Calculated properties

PBEsol predicts that Cd4HgS2TeSe2 (space group Cm) has an enthalpy of mixing ΔH_mix from the Cm end members Cd4HgS2Se3 and Cd4HgS2Te3 of 7.581 meV per atom.